First-principles data

Within DFT-PBE, ZrMoN2 (R-3m, #166) (+0.75% (10-10) biaxial strain) is found to have an a of 3.185 Å, a lattice constant c of 15.15 Å, a calculated density of 7.995 g/cc, a mean nearest-neighbor separation of 2.227 Å, a minimum first-shell coordination distance d_min of Zr of 2.236 Å and a longest Zr–X distance (X = first-shell neighbor) of 2.246 Å.
Within DFT-PBEsol, WTiO4 (Cmmm) (at 5 GPa) is found to have an a of 6.593 Å, a b-axis length of 6.813 Å, a lattice constant c of 2.822 Å, a calculated density of 7.746 g/cc, a mean nearest-neighbor separation of 1.957 Å and a minimum first-shell coordination distance d_min of Ti of 1.953 Å.